First-principles data

r2SCAN run on amorphous-phase Ga₂O₃, O atom (bonded to 3 Ga; 3.34 Å from the defect) at interstitial H (charge -1; as a hydroxyl; nearest metals Ga at 2.5 Å, Ga at 2.6 Å, Ga at 3.1 Å, Ga at 3.1 Å and Ga at 3.2 Å) (remark: such values missed their lab check; a learned potential made the glass; metals trap two of the electrons; includes a lasting rearrangement of the glass) finished: quadrupole coupling C_Q of ¹⁷O = 6.45 MHz, field-gradient asymmetry η = 0.47
HSE06 run on 4H-SiC in P63mc, Be on C's site, 4H polytype, charge +3, spin 1/2, on the quasi-cubic site of C, about C1 symmetry, nucleus: Si with 3 C at 1.82 to 1.89 Å and 1 Be at 2.24 Å, 3.4 Å from the atom with the most spin finished: net spin on the atom (in its Voronoi cell) = 0.178 electrons, net s spin on the atom (in its PAW sphere) = 0.013 electrons, net p spin on the atom (in its PAW sphere) = 0.073 electrons, net d spin on the atom (in its PAW sphere) = 0.009 electrons